DFT results

| crystal | symmetry | theory | bulk modulus [GPa] |
|---|---|---|---|
| WSTe | P63mc | PBE+D3(BJ) | 61 |